r2SCAN gives an O atom (bonded to 3 In and 1 Ga; 3.65 Å from the defect) at an O vacancy holding one H (charge +1; as H on metal; the missing O was bonded to 2 In and 2 Zn; nearest metals In at 2.0 Å, Zn at 2.2 Å, Zn at 2.2 Å, In at 2.6 Å and Zn at 3.2 Å) in InGaZnO$_4$ in the amorphous phase (remark: not checked against measurements; a learned potential made the glass; without the cell's charged background, about 0.2 eV higher per unit of positive charge; with the core hole its sign may differ) an initial-state O 1s binding-energy shift (relative to its element's mean in the defect-free film) of 0.40 eV and an initial-state O 1s binding-energy shift (relative to the same atom without the defect) of 0.04 eV.
r2SCAN gives an O atom (bonded to 3 Ga; 2.77 Å from the defect) at an O vacancy (charge 0; the missing O was bonded to 3 Ga; nearest metals Ga at 1.4 Å, Ga at 1.6 Å, Ga at 2.1 Å, Ga at 3.0 Å and Ga at 3.4 Å) in Ga$_2$O$_3$ in the amorphous phase (remark: not checked against measurements; a learned potential made the glass; with the core hole its sign may differ) an initial-state O 1s binding-energy shift (relative to its element's mean in the defect-free film) of 0.28 eV and an initial-state O 1s binding-energy shift (relative to the same atom without the defect) of 0.38 eV.
r2SCAN predicts that an O atom (bonded to 2 In and 2 Zn; 3.82 Å from the defect) at interstitial H (charge +1; as a hydroxyl; nearest metals Zn at 2.5 Å, Zn at 2.6 Å, Zn at 2.6 Å, Zn at 2.9 Å and Zn at 3.0 Å) in amorphous InGaZnO_x (In/Ga/Zn molar ratio 1/1/2) (remark: not checked against measurements; a learned potential made the glass; includes a lasting rearrangement of the glass; without the cell's charged background, about 0.2 eV higher per unit of positive charge; with the core hole its sign may differ) has an initial-state O 1s binding-energy shift (relative to its element's mean in the defect-free film) of 0.17 eV and an initial-state O 1s binding-energy shift (relative to the same atom without the defect) of 0.04 eV.
r2SCAN gives an O atom (bonded to 2 Ga and 1 Zn; 3.07 Å from the defect) at an O vacancy holding one H (charge -1; as H on metal; the missing O was bonded to 2 In and 1 Ga; nearest metals Ga at 1.5 Å, In at 1.7 Å, In at 2.3 Å, Ga at 3.8 Å and In at 3.9 Å) in amorphous InGaZnO_x (In/Ga/Zn molar ratio 2/1/1) (remark: not checked against measurements; a learned potential made the glass; metals trap two of the electrons, and in HSE06 such forms are almost never as stable as charge +1; without the cell's charged background, about 0.2 eV higher per unit of positive charge; with the core hole its sign may differ) an initial-state O 1s binding-energy shift (relative to its element's mean in the defect-free film) of 0.17 eV and an initial-state O 1s binding-energy shift (relative to the same atom without the defect) of -0.18 eV.
r2SCAN predicts that an O atom (bonded to 4 Zn; 3.27 Å from the defect) at interstitial H (charge -1; as a hydroxyl; nearest metals Zn at 2.2 Å, Zn at 2.3 Å, In at 2.5 Å, Zn at 2.7 Å and Zn at 2.9 Å) in amorphous InGaZnO_x (In/Ga/Zn molar ratio 1/1/4) (remark: not checked against measurements; a learned potential made the glass; metals trap two of the electrons, and in HSE06 such forms are almost never as stable as charge +1; includes a lasting rearrangement of the glass; without the cell's charged background, about 0.2 eV higher per unit of positive charge; with the core hole its sign may differ) has an initial-state O 1s binding-energy shift (relative to its element's mean in the defect-free film) of 0.01 eV and an initial-state O 1s binding-energy shift (relative to the same atom without the defect) of 0.16 eV.
r2SCAN predicts that an O atom (bonded to 3 Ga; 3.94 Å from the defect) at an O vacancy holding one H (charge +1; as H on metal; the missing O was bonded to 3 Ga; nearest metals Ga at 1.7 Å, Ga at 1.8 Å, Ga at 2.2 Å, Ga at 3.5 Å and Ga at 3.5 Å) in a-GaZnO (Ga:Zn = 5:1) (remark: not checked against measurements; a learned potential made the glass; without the cell's charged background, about 0.2 eV higher per unit of positive charge; with the core hole its sign may differ) has an initial-state O 1s binding-energy shift (relative to its element's mean in the defect-free film) of 0.14 eV and an initial-state O 1s binding-energy shift (relative to the same atom without the defect) of -0.07 eV.
r2SCAN gives an O atom (bonded to 1 Ga and 3 Zn; 3.34 Å from the defect) at interstitial H (charge -1; as a hydroxyl; nearest metals Zn at 2.4 Å, Zn at 2.4 Å, Zn at 2.6 Å, Zn at 2.7 Å and In at 2.7 Å) in amorphous InGaZnO_x (In/Ga/Zn molar ratio 1/3/6) (remark: not checked against measurements; a learned potential made the glass; it may ionize in a larger cell; metals trap two of the electrons, and in HSE06 such forms are almost never as stable as charge +1; without the cell's charged background, about 0.2 eV higher per unit of positive charge; with the core hole its sign may differ) an initial-state O 1s binding-energy shift (relative to its element's mean in the defect-free film) of -0.05 eV and an initial-state O 1s binding-energy shift (relative to the same atom without the defect) of 0.03 eV.